First-principles data

Formula  Case  Theory  Remark  Result
BH2F adsorbed on Mo(321)  -  optB88-vdW//rev-vdW-DF2  the same calculation in rev-vdW-DF2 missed its lab check  Ead (negative = bound) -1.87 eV; E_form (ref. BH3(g), HF(g), H2(g)) -3.33 eV
amorphous In-Zn oxide (In:Zn = 2:1)  Zn atom (bonded to 4 O; 3.33 Å from the defect) at an O vacancy (charge 0; the missing O was bonded to 2 In and 2 Zn; nearest metals In at 1.7 Å, Zn at 2.2 Å, In at 2.4 Å, Zn at 2.6 Å and Zn at 3.3 Å)  r2SCAN meta-GGA  such values missed their lab check; a learned potential made the glass  nuclear quadrupole coupling constant C_Q of ⁶⁷Zn 21.3 MHz; asymmetry parameter of the nuclear quadrupole interaction 0.76
dissociation of adsorbed OH into H* and O* on Rh(111) at an O precoverage of 11.9 nm⁻²  surface cell area 1.01 nm²  rev-vdW-DF2  this method missed its lab check on clean surfaces' barriers  forward barrier Ea,fwd, referenced to the adsorbed reactant 1.49 eV; reverse reaction barrier with respect to separately adsorbed products 0.88 eV; ΔΔE_TS (covered − clean, each vs. gas phase) 1.31 eV
shorted parallel-plate capacitor made of (0001)-oriented WZ AlN and (111)-oriented, nitrogen-terminated HfN electrodes  8 cation layers thick, rock-salt HfN strained to match the film, abrupt interfaces, single domain  PBEsol in Quantum ESPRESSO on r²SCAN+rVV10 geometries  the same calculation in HSE06 missed its lab check  electron Schottky barrier height with polarization pointing away from the interface 0.77 eV; n-type SBH (polarization into the interface) 2.35 eV; Schottky barrier for holes ΦBp (P away from the contact) 3.47 eV; hole barrier height for polarization directed toward the interface 1.90 eV